Relaxed structures from a DFT study of CH2CCH2 adsorbed on Ni-terminated δ-Ni2Si(100) (axes b < a < c) precovered with 8.6 SiCl per nm²

They can include metastable forms and reference structures, such as a clean host or a free molecule. Learned potentials proposed many of the starting structures, and made any amorphous part.

A slab (Cl9Ni48Si33), relaxed in rev-vdW-DF2 with the first 32 atoms held:
90
Lattice="10.2355 0 0 -0.551 10.2207 0 0 0 25" pbc="T T F"
Ni 0.311 1.679 6
Ni 7.85 4.234 6
Ni 5.154 6.789 6
Ni 2.457 9.344 6
Ni 4.737 0.949 6.646
Ni 2.041 3.504 6.646
Ni 9.58 6.059 6.646
Ni 6.883 8.614 6.646
Si 9.008 0.055 6.872
Si 6.311 2.61 6.872
Si 3.615 5.165 6.872
Si 0.918 7.72 6.872
Si 2.542 1.332 7.232
Si -0.155 3.887 7.232
Si 7.384 6.443 7.232
Si 4.687 8.998 7.232
Ni 8.507 2.226 7.459
Ni 5.81 4.782 7.459
Ni 3.114 7.337 7.459
Ni 0.417 9.892 7.459
Ni 6.777 0.401 8.104
Ni 4.081 2.956 8.104
Ni 1.384 5.511 8.104
Ni 8.923 8.067 8.104
Ni 0.762 2.154 8.508
Ni 8.3 4.709 8.508
Ni 5.604 7.264 8.508
Ni 2.907 9.819 8.508
Ni 9.268 0.329 9.154
Ni 6.571 2.884 9.154
Ni 3.874 5.439 9.154
Ni 1.178 7.994 9.154
Si 4.987 1.213 9.338
Si 2.291 3.766 9.35
Si 7.131 8.878 9.35
Si 9.836 6.33 9.393
Si 8.79 2.5 9.691
Si 6.068 5.079 9.691
Si 3.38 7.608 9.747
Si 0.674 10.172 9.747
Ni 2.803 1.606 9.969
Ni 0.109 4.166 9.978
Ni 7.648 6.721 9.977
Ni 4.947 9.274 9.969
Ni 7.207 0.925 10.595
Ni 4.581 3.413 10.595
Ni 1.784 6.007 10.623
Ni 9.396 8.493 10.623
Ni 7.807 4.189 10.899
Ni 0.353 1.786 11.028
Ni 5.258 6.837 11.028
Ni 2.464 9.352 11.037
Si 9.074 0.155 11.666
Ni 4.708 0.918 11.656
Ni 2.109 3.559 11.699
Si 3.712 5.237 11.666
Ni 9.495 5.97 11.712
Ni 6.935 8.686 11.7
Si 6.292 2.589 11.921
Si 0.93 7.733 11.98
Si 2.495 1.308 12.266
Si -0.043 3.844 12.276
Si 7.335 6.552 12.276
Si 4.666 8.95 12.266
Ni 3.133 7.319 12.374
Ni 0.398 9.91 12.374
Ni 8.503 2.289 12.546
Ni 5.873 4.781 12.546
Ni 6.748 0.409 13.081
Ni 4.09 2.928 13.081
Si 7.971 4.362 13.229
Ni 1.287 5.681 13.227
Ni 9.098 7.978 13.227
Si 4.982 1.207 14.081
Si 2.298 3.88 14.079
Si 7.245 8.892 14.079
Si 3.175 6.397 14.398
Si -0.525 9.902 14.398
Si 8.391 1.148 14.488
Si 4.739 4.607 14.488
Si -0.203 6.537 14.677
Cl 8.462 4.88 15.28
Cl 1.438 2.981 15.729
Cl 6.394 7.985 15.729
Cl 4.252 0.436 15.831
Cl 3.124 7.249 16.279
Cl 0.328 9.898 16.279
Cl 7.959 1.708 16.437
Cl 5.322 4.207 16.437
Cl -0.001 6.75 16.746

A slab (Cl9Ni48Si33), relaxed in rev-vdW-DF2 with the first 32 atoms held:
90
Lattice="10.2355 0 0 -0.551 10.2207 0 0 0 25" pbc="T T F"
Ni 0.311 1.679 6
Ni 7.85 4.234 6
Ni 5.154 6.789 6
Ni 2.457 9.344 6
Ni 4.737 0.949 6.646
Ni 2.041 3.504 6.646
Ni 9.58 6.059 6.646
Ni 6.883 8.614 6.646
Si 9.008 0.055 6.872
Si 6.311 2.61 6.872
Si 3.615 5.165 6.872
Si 0.918 7.72 6.872
Si 2.542 1.332 7.232
Si -0.155 3.887 7.232
Si 7.384 6.443 7.232
Si 4.687 8.998 7.232
Ni 8.507 2.226 7.459
Ni 5.81 4.782 7.459
Ni 3.114 7.337 7.459
Ni 0.417 9.892 7.459
Ni 6.777 0.401 8.104
Ni 4.081 2.956 8.104
Ni 1.384 5.511 8.104
Ni 8.923 8.067 8.104
Ni 0.762 2.154 8.508
Ni 8.3 4.709 8.508
Ni 5.604 7.264 8.508
Ni 2.907 9.819 8.508
Ni 9.268 0.329 9.154
Ni 6.571 2.884 9.154
Ni 3.874 5.439 9.154
Ni 1.178 7.994 9.154
Si 2.292 3.771 9.327
Si 9.828 6.321 9.306
Si 7.136 8.88 9.327
Si 4.984 1.21 9.366
Si 8.769 2.504 9.693
Si 6.074 5.058 9.693
Si 3.394 7.597 9.735
Si 0.661 10.186 9.736
Ni 2.795 1.612 9.964
Ni 0.097 4.151 9.952
Ni 7.634 6.708 9.952
Ni 4.953 9.266 9.964
Ni 7.284 0.84 10.611
Ni 4.492 3.485 10.611
Ni 1.861 5.936 10.584
Ni 9.321 8.565 10.585
Ni 7.841 4.224 11.041
Ni 2.495 9.385 10.961
Ni 0.253 1.738 11.086
Ni 5.216 6.734 11.085
Si 6.293 2.59 11.634
Ni 2.004 3.532 11.649
Ni 9.575 6.054 11.569
Ni 6.913 8.579 11.65
Ni 4.706 0.916 11.708
Si 0.933 7.736 11.702
Si 9.027 0.072 11.969
Si 3.631 5.185 11.968
Si 2.466 1.304 12.24
Si -0.171 3.885 12.24
Si 7.382 6.427 12.24
Si 4.664 8.921 12.24
Ni 3.104 7.337 12.314
Ni 0.417 9.882 12.314
Ni 8.467 2.232 12.6
Ni 5.817 4.742 12.599
Ni 6.805 0.241 13.088
Ni 3.919 2.976 13.088
Ni 1.279 5.669 13.162
Ni 9.084 7.971 13.162
Si 7.675 4.05 13.567
Si 4.952 1.176 14.03
Si 2.154 3.878 14.051
Si 7.25 8.748 14.052
Si 2.327 7.441 14.355
Si 0.562 9.112 14.356
Si 7.298 1.812 14.575
Si 5.461 3.553 14.575
Si -0.152 6.591 14.639
Cl 8.503 4.924 15.34
Cl 4.111 0.289 15.702
Cl 1.424 3.096 15.81
Cl 6.511 7.98 15.813
Cl 3.333 6.988 16.099
Cl 0.056 10.09 16.101
Cl 7.881 1.584 16.536
Cl 5.202 4.122 16.536
Cl 0.036 6.787 16.736

A slab (Cl9Ni48Si33), relaxed in rev-vdW-DF2 with the first 32 atoms held:
90
Lattice="10.2355 0 0 -0.551 10.2207 0 0 0 25" pbc="T T F"
Ni 0.311 1.679 6
Ni 7.85 4.234 6
Ni 5.154 6.789 6
Ni 2.457 9.344 6
Ni 4.737 0.949 6.646
Ni 2.041 3.504 6.646
Ni 9.58 6.059 6.646
Ni 6.883 8.614 6.646
Si 9.008 0.055 6.872
Si 6.311 2.61 6.872
Si 3.615 5.165 6.872
Si 0.918 7.72 6.872
Si 2.542 1.332 7.232
Si -0.155 3.887 7.232
Si 7.384 6.443 7.232
Si 4.687 8.998 7.232
Ni 8.507 2.226 7.459
Ni 5.81 4.782 7.459
Ni 3.114 7.337 7.459
Ni 0.417 9.892 7.459
Ni 6.777 0.401 8.104
Ni 4.081 2.956 8.104
Ni 1.384 5.511 8.104
Ni 8.923 8.067 8.104
Ni 0.762 2.154 8.508
Ni 8.3 4.709 8.508
Ni 5.604 7.264 8.508
Ni 2.907 9.819 8.508
Ni 9.268 0.329 9.154
Ni 6.571 2.884 9.154
Ni 3.874 5.439 9.154
Ni 1.178 7.994 9.154
Si 9.829 6.323 9.244
Si 4.976 1.201 9.328
Si 2.293 3.768 9.366
Si 7.133 8.88 9.366
Si 8.78 2.508 9.694
Si 6.076 5.069 9.694
Si 3.388 7.601 9.742
Si 0.666 10.18 9.742
Ni 0.114 4.155 9.943
Ni 7.637 6.725 9.943
Ni 2.784 1.602 9.977
Ni 4.944 9.254 9.977
Ni 7.231 0.858 10.552
Ni 4.512 3.434 10.552
Ni 1.837 5.987 10.609
Ni 9.373 8.544 10.609
Ni 7.838 4.221 10.98
Ni 2.457 9.344 11.041
Ni 0.322 1.805 11.076
Ni 5.279 6.806 11.076
Ni 9.566 6.044 11.451
Ni 4.696 0.905 11.629
Si 6.291 2.588 11.675
Ni 2.036 3.609 11.744
Ni 6.988 8.615 11.744
Si 9.043 0.168 11.761
Si 3.725 5.206 11.761
Si 0.947 7.751 11.91
Si 2.477 1.325 12.261
Si -0.165 3.93 12.251
Si 7.427 6.435 12.251
Si 4.683 8.933 12.261
Ni 3.14 7.293 12.385
Ni 0.372 9.916 12.385
Ni 8.475 2.281 12.578
Ni 5.865 4.753 12.578
Ni 6.766 0.351 13.01
Ni 4.031 2.942 13.01
Ni 1.107 5.717 13.156
Ni 9.143 7.801 13.156
Si 7.749 4.128 13.576
Si 4.947 1.169 14.014
Si 2.417 4.025 14.113
Si 7.384 9.02 14.113
Si 2.97 6.3 14.345
Si 9.626 9.692 14.345
Si 7.307 1.864 14.56
Si 5.513 3.563 14.56
Si -0.175 6.565 14.743
Cl 8.527 4.95 15.446
Cl 4.107 0.282 15.666
Cl 1.512 3.108 15.737
Cl 6.516 8.069 15.738
Cl 3.317 7.072 16.214
Cl 0.143 10.08 16.214
Cl 7.922 1.583 16.508
Cl 5.198 4.161 16.509
Cl 0.124 6.881 16.783

A slab (C3Cl9H4Ni48Si33), relaxed in rev-vdW-DF2 with the first 32 atoms held:
97
Lattice="10.2355 0 0 -0.551 10.2207 0 0 0 27.5" pbc="T T F"
Ni 0.311 1.679 6
Ni 7.85 4.234 6
Ni 5.154 6.789 6
Ni 2.457 9.344 6
Ni 4.737 0.949 6.646
Ni 2.041 3.504 6.646
Ni 9.58 6.059 6.646
Ni 6.883 8.614 6.646
Si 9.008 0.055 6.872
Si 6.311 2.61 6.872
Si 3.615 5.165 6.872
Si 0.918 7.72 6.872
Si 2.542 1.332 7.232
Si -0.155 3.887 7.232
Si 7.384 6.443 7.232
Si 4.687 8.998 7.232
Ni 8.507 2.226 7.459
Ni 5.81 4.782 7.459
Ni 3.114 7.337 7.459
Ni 0.417 9.892 7.459
Ni 6.777 0.401 8.104
Ni 4.081 2.956 8.104
Ni 1.384 5.511 8.104
Ni 8.923 8.067 8.104
Ni 0.762 2.154 8.508
Ni 8.3 4.709 8.508
Ni 5.604 7.264 8.508
Ni 2.907 9.819 8.508
Ni 9.268 0.329 9.154
Ni 6.571 2.884 9.154
Ni 3.874 5.439 9.154
Ni 1.178 7.994 9.154
Si 4.987 1.212 9.336
Si 2.291 3.766 9.348
Si 7.131 8.878 9.35
Si 9.836 6.33 9.392
Si 8.789 2.5 9.691
Si 6.068 5.078 9.691
Si 3.379 7.607 9.748
Si 0.673 10.172 9.747
Ni 2.802 1.605 9.968
Ni 0.109 4.166 9.976
Ni 7.647 6.721 9.978
Ni 4.946 9.273 9.969
Ni 7.207 0.924 10.594
Ni 4.58 3.413 10.593
Ni 1.784 6.007 10.623
Ni 9.396 8.493 10.623
Ni 7.806 4.189 10.9
Ni 0.351 1.783 11.029
Ni 5.256 6.834 11.029
Ni 2.46 9.348 11.038
Si 9.072 0.152 11.667
Ni 4.705 0.915 11.652
Ni 2.106 3.558 11.696
Si 3.709 5.235 11.668
Ni 9.495 5.971 11.709
Ni 6.934 8.682 11.698
Si 6.289 2.586 11.918
Si 0.929 7.732 11.983
Si 2.492 1.306 12.264
Si -0.048 3.843 12.274
Si 7.334 6.547 12.277
Si 4.662 8.946 12.265
Ni 3.13 7.315 12.38
Ni 0.394 9.909 12.381
Ni 8.499 2.285 12.544
Ni 5.871 4.778 12.548
Ni 6.741 0.404 13.078
Ni 4.089 2.924 13.077
Si 7.967 4.355 13.233
Ni 1.282 5.681 13.227
Ni 9.094 7.976 13.227
Si 4.971 1.198 14.075
Si 2.292 3.872 14.07
Si 7.24 8.889 14.077
Si 3.168 6.389 14.405
Si -0.534 9.902 14.405
Si 8.379 1.145 14.486
Si 4.733 4.601 14.487
Si -0.208 6.536 14.678
Cl 8.465 4.868 15.283
Cl 1.416 2.963 15.702
Cl 6.383 7.979 15.724
Cl 4.223 0.416 15.812
Cl 3.117 7.223 16.295
Cl 0.299 9.904 16.295
Cl 7.93 1.699 16.433
Cl 5.315 4.191 16.44
Cl -0.011 6.758 16.742
H 2.75 4.343 18.179
H 9.042 4.278 18.608
C 9.846 3.614 18.938
C 0.849 4.026 18.996
C 2.086 4.44 19.042
H 9.57 2.594 19.217
H 2.499 4.9 19.943

A slab (C3Cl9H4Ni48Si33), relaxed in rev-vdW-DF2 with the first 32 atoms held:
97
Lattice="10.2355 0 0 -0.551 10.2207 0 0 0 27.5" pbc="T T F"
Ni 0.311 1.679 6
Ni 7.85 4.234 6
Ni 5.154 6.789 6
Ni 2.457 9.344 6
Ni 4.737 0.949 6.646
Ni 2.041 3.504 6.646
Ni 9.58 6.059 6.646
Ni 6.883 8.614 6.646
Si 9.008 0.055 6.872
Si 6.311 2.61 6.872
Si 3.615 5.165 6.872
Si 0.918 7.72 6.872
Si 2.542 1.332 7.232
Si -0.155 3.887 7.232
Si 7.384 6.443 7.232
Si 4.687 8.998 7.232
Ni 8.507 2.226 7.459
Ni 5.81 4.782 7.459
Ni 3.114 7.337 7.459
Ni 0.417 9.892 7.459
Ni 6.777 0.401 8.104
Ni 4.081 2.956 8.104
Ni 1.384 5.511 8.104
Ni 8.923 8.067 8.104
Ni 0.762 2.154 8.508
Ni 8.3 4.709 8.508
Ni 5.604 7.264 8.508
Ni 2.907 9.819 8.508
Ni 9.268 0.329 9.154
Ni 6.571 2.884 9.154
Ni 3.874 5.439 9.154
Ni 1.178 7.994 9.154
Si 4.987 1.212 9.335
Si 2.291 3.766 9.347
Si 7.131 8.878 9.35
Si 9.836 6.33 9.392
Si 8.789 2.5 9.691
Si 6.068 5.078 9.691
Si 3.379 7.607 9.748
Si 0.673 10.172 9.747
Ni 2.803 1.605 9.968
Ni 0.109 4.166 9.976
Ni 7.648 6.721 9.978
Ni 4.946 9.273 9.969
Ni 7.207 0.924 10.594
Ni 4.58 3.413 10.593
Ni 1.784 6.007 10.623
Ni 9.396 8.493 10.624
Ni 7.807 4.188 10.9
Ni 0.351 1.783 11.029
Ni 5.256 6.835 11.029
Ni 2.46 9.348 11.039
Si 9.073 0.152 11.667
Ni 4.705 0.915 11.651
Ni 2.107 3.558 11.696
Si 3.71 5.235 11.667
Ni 9.495 5.97 11.71
Ni 6.934 8.682 11.699
Si 6.289 2.586 11.917
Si 0.929 7.732 11.984
Si 2.492 1.306 12.264
Si -0.047 3.843 12.274
Si 7.335 6.548 12.277
Si 4.663 8.946 12.265
Ni 3.131 7.315 12.38
Ni 0.395 9.908 12.382
Ni 8.499 2.285 12.545
Ni 5.872 4.778 12.547
Ni 6.742 0.404 13.078
Ni 4.09 2.924 13.076
Si 7.968 4.356 13.232
Ni 1.283 5.68 13.228
Ni 9.095 7.975 13.229
Si 4.972 1.198 14.074
Si 2.292 3.871 14.068
Si 7.242 8.889 14.078
Si 3.169 6.388 14.405
Si -0.533 9.9 14.406
Si 8.38 1.144 14.487
Si 4.734 4.6 14.486
Si -0.206 6.534 14.68
Cl 8.466 4.868 15.284
Cl 1.416 2.957 15.697
Cl 6.384 7.979 15.724
Cl 4.222 0.416 15.811
Cl 3.119 7.223 16.294
Cl 0.298 9.9 16.297
Cl 7.933 1.697 16.435
Cl 5.321 4.19 16.437
Cl -0.008 6.751 16.746
H 2.824 4.298 18.161
H 9.12 4.217 18.611
C 9.928 3.561 18.944
C 0.929 3.981 18.992
C 2.164 4.403 19.027
H 9.66 2.542 19.235
H 2.58 4.876 19.919

A slab (C3Cl9H4Ni48Si33), relaxed in rev-vdW-DF2 with the first 32 atoms held:
97
Lattice="10.2355 0 0 -0.551 10.2207 0 0 0 27.5" pbc="T T F"
Ni 0.311 1.679 6
Ni 7.85 4.234 6
Ni 5.154 6.789 6
Ni 2.457 9.344 6
Ni 4.737 0.949 6.646
Ni 2.041 3.504 6.646
Ni 9.58 6.059 6.646
Ni 6.883 8.614 6.646
Si 9.008 0.055 6.872
Si 6.311 2.61 6.872
Si 3.615 5.165 6.872
Si 0.918 7.72 6.872
Si 2.542 1.332 7.232
Si -0.155 3.887 7.232
Si 7.384 6.443 7.232
Si 4.687 8.998 7.232
Ni 8.507 2.226 7.459
Ni 5.81 4.782 7.459
Ni 3.114 7.337 7.459
Ni 0.417 9.892 7.459
Ni 6.777 0.401 8.104
Ni 4.081 2.956 8.104
Ni 1.384 5.511 8.104
Ni 8.923 8.067 8.104
Ni 0.762 2.154 8.508
Ni 8.3 4.709 8.508
Ni 5.604 7.264 8.508
Ni 2.907 9.819 8.508
Ni 9.268 0.329 9.154
Ni 6.571 2.884 9.154
Ni 3.874 5.439 9.154
Ni 1.178 7.994 9.154
Si 4.987 1.213 9.337
Si 7.131 8.878 9.346
Si 2.291 3.766 9.351
Si 9.836 6.329 9.392
Si 8.789 2.5 9.691
Si 6.068 5.078 9.691
Si 3.379 7.607 9.747
Si 0.673 10.172 9.747
Ni 2.803 1.606 9.97
Ni 0.109 4.165 9.978
Ni 7.648 6.72 9.976
Ni 4.946 9.273 9.967
Ni 7.206 0.926 10.593
Ni 4.58 3.413 10.595
Ni 1.785 6.006 10.623
Ni 9.395 8.493 10.622
Ni 7.806 4.188 10.9
Ni 0.352 1.785 11.029
Ni 5.256 6.835 11.028
Ni 2.462 9.349 11.037
Si 9.072 0.154 11.665
Ni 4.705 0.917 11.654
Ni 2.107 3.559 11.702
Si 3.71 5.235 11.668
Ni 9.495 5.97 11.709
Ni 6.934 8.683 11.693
Si 6.29 2.587 11.92
Si 0.929 7.732 11.981
Si 2.492 1.306 12.267
Si -0.047 3.844 12.277
Si 7.335 6.548 12.274
Si 4.664 8.947 12.264
Ni 3.131 7.316 12.378
Ni 0.395 9.909 12.376
Ni 8.501 2.287 12.548
Ni 5.871 4.779 12.548
Ni 6.746 0.408 13.075
Ni 4.088 2.924 13.083
Si 7.967 4.358 13.232
Ni 1.28 5.681 13.231
Ni 9.099 7.974 13.228
Si 4.979 1.2 14.079
Si 2.296 3.88 14.08
Si 7.236 8.881 14.064
Si 3.168 6.393 14.403
Si -0.532 9.898 14.4
Si 8.382 1.141 14.488
Si 4.736 4.606 14.49
Si -0.209 6.535 14.685
Cl 8.455 4.877 15.284
Cl 1.435 2.978 15.729
Cl 6.36 7.965 15.691
Cl 4.249 0.413 15.821
Cl 3.113 7.233 16.288
Cl 0.319 9.897 16.284
Cl 7.943 1.693 16.44
Cl 5.316 4.199 16.441
Cl -0.019 6.75 16.754
H 8.002 9.185 18.109
H 5.294 6.403 18.935
C 7.673 8.709 19.037
C 6.526 8.088 19.112
C 5.379 7.466 19.174
H 4.463 7.988 19.464
H 8.342 8.774 19.898

A slab (C3Cl9H4Ni48Si33), relaxed in rev-vdW-DF2 with the first 32 atoms held:
97
Lattice="10.2355 0 0 -0.551 10.2207 0 0 0 27.5" pbc="T T F"
Ni 0.311 1.679 6
Ni 7.85 4.234 6
Ni 5.154 6.789 6
Ni 2.457 9.344 6
Ni 4.737 0.949 6.646
Ni 2.041 3.504 6.646
Ni 9.58 6.059 6.646
Ni 6.883 8.614 6.646
Si 9.008 0.055 6.872
Si 6.311 2.61 6.872
Si 3.615 5.165 6.872
Si 0.918 7.72 6.872
Si 2.542 1.332 7.232
Si -0.155 3.887 7.232
Si 7.384 6.443 7.232
Si 4.687 8.998 7.232
Ni 8.507 2.226 7.459
Ni 5.81 4.782 7.459
Ni 3.114 7.337 7.459
Ni 0.417 9.892 7.459
Ni 6.777 0.401 8.104
Ni 4.081 2.956 8.104
Ni 1.384 5.511 8.104
Ni 8.923 8.067 8.104
Ni 0.762 2.154 8.508
Ni 8.3 4.709 8.508
Ni 5.604 7.264 8.508
Ni 2.907 9.819 8.508
Ni 9.268 0.329 9.154
Ni 6.571 2.884 9.154
Ni 3.874 5.439 9.154
Ni 1.178 7.994 9.154
Si 4.987 1.213 9.336
Si 7.131 8.878 9.346
Si 2.291 3.766 9.351
Si 9.836 6.329 9.392
Si 8.79 2.5 9.691
Si 6.068 5.078 9.691
Si 3.38 7.607 9.747
Si 0.673 10.172 9.748
Ni 2.803 1.606 9.969
Ni 0.109 4.165 9.978
Ni 7.648 6.72 9.976
Ni 4.946 9.273 9.967
Ni 7.207 0.925 10.592
Ni 4.58 3.414 10.595
Ni 1.786 6.007 10.624
Ni 9.396 8.492 10.622
Ni 7.807 4.188 10.9
Ni 0.352 1.785 11.029
Ni 5.256 6.835 11.029
Ni 2.463 9.348 11.038
Si 9.073 0.155 11.665
Ni 4.707 0.916 11.653
Ni 2.107 3.559 11.701
Si 3.71 5.236 11.669
Ni 9.497 5.97 11.709
Ni 6.934 8.682 11.694
Si 6.291 2.587 11.918
Si 0.931 7.732 11.981
Si 2.493 1.306 12.266
Si -0.045 3.845 12.278
Si 7.336 6.548 12.274
Si 4.665 8.947 12.264
Ni 3.132 7.316 12.383
Ni 0.396 9.908 12.374
Ni 8.502 2.288 12.548
Ni 5.871 4.778 12.547
Ni 6.749 0.409 13.075
Ni 4.088 2.921 13.081
Si 7.968 4.359 13.233
Ni 1.283 5.681 13.231
Ni 9.1 7.974 13.227
Si 4.979 1.197 14.076
Si 2.297 3.879 14.079
Si 7.238 8.883 14.066
Si 3.173 6.39 14.408
Si -0.529 9.898 14.398
Si 8.386 1.142 14.487
Si 4.738 4.601 14.488
Si -0.206 6.536 14.683
Cl 8.455 4.88 15.284
Cl 1.437 2.977 15.729
Cl 6.365 7.974 15.697
Cl 4.249 0.406 15.816
Cl 3.126 7.216 16.302
Cl 0.329 9.895 16.279
Cl 7.948 1.697 16.439
Cl 5.319 4.182 16.438
Cl -0.012 6.751 16.75
H 8.028 9.452 18.179
H 5.71 6.276 18.71
C 7.915 8.734 18.995
C 6.846 7.993 19.104
C 5.773 7.252 19.198
H 8.734 8.662 19.715
H 4.901 7.583 19.765

A slab (C3Cl9H4Ni48Si33), relaxed in rev-vdW-DF2 with the first 32 atoms held:
97
Lattice="10.2355 0 0 -0.551 10.2207 0 0 0 27.5" pbc="T T F"
Ni 0.311 1.679 6
Ni 7.85 4.234 6
Ni 5.154 6.789 6
Ni 2.457 9.344 6
Ni 4.737 0.949 6.646
Ni 2.041 3.504 6.646
Ni 9.58 6.059 6.646
Ni 6.883 8.614 6.646
Si 9.008 0.055 6.872
Si 6.311 2.61 6.872
Si 3.615 5.165 6.872
Si 0.918 7.72 6.872
Si 2.542 1.332 7.232
Si -0.155 3.887 7.232
Si 7.384 6.443 7.232
Si 4.687 8.998 7.232
Ni 8.507 2.226 7.459
Ni 5.81 4.782 7.459
Ni 3.114 7.337 7.459
Ni 0.417 9.892 7.459
Ni 6.777 0.401 8.104
Ni 4.081 2.956 8.104
Ni 1.384 5.511 8.104
Ni 8.923 8.067 8.104
Ni 0.762 2.154 8.508
Ni 8.3 4.709 8.508
Ni 5.604 7.264 8.508
Ni 2.907 9.819 8.508
Ni 9.268 0.329 9.154
Ni 6.571 2.884 9.154
Ni 3.874 5.439 9.154
Ni 1.178 7.994 9.154
Si 4.987 1.212 9.338
Si 2.291 3.766 9.347
Si 9.835 6.33 9.393
Si 7.131 8.878 9.351
Si 8.789 2.499 9.691
Si 6.068 5.078 9.691
Si 3.379 7.608 9.747
Si 0.673 10.172 9.747
Ni 2.803 1.606 9.968
Ni 0.108 4.165 9.975
Ni 7.647 6.721 9.978
Ni 4.947 9.273 9.97
Ni 7.207 0.925 10.596
Ni 4.581 3.412 10.593
Ni 1.783 6.006 10.621
Ni 9.395 8.493 10.624
Ni 7.807 4.187 10.899
Ni 0.351 1.784 11.029
Ni 5.257 6.836 11.029
Ni 2.461 9.35 11.037
Si 9.073 0.154 11.669
Ni 4.706 0.916 11.655
Ni 2.106 3.558 11.695
Si 3.71 5.234 11.665
Ni 9.494 5.97 11.71
Ni 6.934 8.684 11.702
Si 6.29 2.587 11.921
Si 0.928 7.732 11.981
Si 2.492 1.306 12.264
Si -0.047 3.843 12.273
Si 7.333 6.549 12.277
Si 4.664 8.947 12.267
Ni 3.13 7.315 12.371
Ni 0.395 9.908 12.38
Ni 8.5 2.286 12.547
Ni 5.87 4.779 12.546
Ni 6.743 0.407 13.083
Ni 4.088 2.927 13.078
Si 7.968 4.358 13.23
Ni 1.284 5.681 13.226
Ni 9.096 7.975 13.231
Si 4.976 1.205 14.079
Si 2.291 3.873 14.068
Si 7.244 8.891 14.08
Si 3.171 6.394 14.397
Si -0.529 9.899 14.405
Si 8.386 1.146 14.49
Si 4.735 4.603 14.488
Si -0.205 6.532 14.68
Cl 8.461 4.877 15.282
Cl 1.405 2.938 15.683
Cl 6.389 7.981 15.73
Cl 4.234 0.436 15.825
Cl 3.116 7.257 16.268
Cl 0.307 9.885 16.294
Cl 7.952 1.706 16.439
Cl 5.322 4.199 16.433
Cl -0.002 6.739 16.753
H 1.194 4.565 18.587
C 2.172 4.218 18.93
H 4.765 6.275 18.861
H 2.334 3.139 18.973
C 3.11 5.061 19.269
C 4.052 5.903 19.602
H 4.159 6.263 20.627

A slab (C3Cl9H4Ni48Si33), relaxed in rev-vdW-DF2 with the first 32 atoms held:
97
Lattice="10.2355 0 0 -0.551 10.2207 0 0 0 27.5" pbc="T T F"
Ni 0.311 1.679 6
Ni 7.85 4.234 6
Ni 5.154 6.789 6
Ni 2.457 9.344 6
Ni 4.737 0.949 6.646
Ni 2.041 3.504 6.646
Ni 9.58 6.059 6.646
Ni 6.883 8.614 6.646
Si 9.008 0.055 6.872
Si 6.311 2.61 6.872
Si 3.615 5.165 6.872
Si 0.918 7.72 6.872
Si 2.542 1.332 7.232
Si -0.155 3.887 7.232
Si 7.384 6.443 7.232
Si 4.687 8.998 7.232
Ni 8.507 2.226 7.459
Ni 5.81 4.782 7.459
Ni 3.114 7.337 7.459
Ni 0.417 9.892 7.459
Ni 6.777 0.401 8.104
Ni 4.081 2.956 8.104
Ni 1.384 5.511 8.104
Ni 8.923 8.067 8.104
Ni 0.762 2.154 8.508
Ni 8.3 4.709 8.508
Ni 5.604 7.264 8.508
Ni 2.907 9.819 8.508
Ni 9.268 0.329 9.154
Ni 6.571 2.884 9.154
Ni 3.874 5.439 9.154
Ni 1.178 7.994 9.154
Si 9.808 6.316 9.216
Si 4.991 1.183 9.314
Si 2.307 3.794 9.329
Si 7.128 8.857 9.463
Si 8.774 2.485 9.748
Si 6.069 5.031 9.726
Si 3.357 7.663 9.723
Si 0.69 10.187 9.69
Ni 2.795 1.636 9.919
Ni 0.115 4.156 9.902
Ni 7.62 6.672 10.015
Ni 4.947 9.245 10.109
Ni 9.432 8.492 10.492
Ni 1.898 6.04 10.617
Ni 7.223 0.828 10.688
Ni 4.455 3.531 10.654
Ni 5.072 6.723 10.904
Ni 2.456 9.495 11.004
Ni 0.384 1.652 11.126
Ni 7.903 4.299 11.057
Ni 9.664 6.13 11.441
Ni 4.79 1.116 11.592
Ni 2.037 3.586 11.608
Si 6.369 2.72 11.725
Si 8.519 10.131 11.675
Ni 6.823 8.261 11.816
Si 0.993 7.797 11.928
Si 3.508 5.288 12.119
Si 2.614 1.421 12.209
Si -0.18 3.985 12.161
Ni 8.56 2.231 12.403
Ni 5.71 4.8 12.474
Ni 3.248 7.622 12.458
Si 4.868 9.353 12.469
Si 7.601 6.119 12.554
Ni 0.656 9.97 12.787
Ni 9.165 8.095 12.905
Ni 1.29 5.578 13.051
Ni 4.008 2.999 13.23
Si 5.331 6.972 13.216
Ni 6.968 10.188 13.414
Si 0.061 1.518 13.59
Si 2.566 9.366 13.933
C 9.555 6.704 14.163
Si 2.501 4.234 14.339
C 8.323 5.909 14.317
Si 5.846 3.592 14.418
Si 7.667 2.05 14.453
Si 9.008 9.622 14.457
H 8.492 4.864 14.649
Si 4.079 1.287 14.705
C 0.476 6.281 14.814
Si 6.085 0.167 15.043
H 7.655 6.402 15.041
H 1.276 6.981 15.039
Cl 0.952 2.735 15.193
Cl 5.403 7.253 15.282
H 0.32 5.513 15.582
Cl 2.436 8.623 15.913
Cl 2.859 4.976 16.25
Cl 8.455 2.247 16.389
Cl 5.916 4.261 16.375
Cl 9.296 9.259 16.466
Cl 3.459 1.604 16.683
Cl 5.783 9.91 17.034
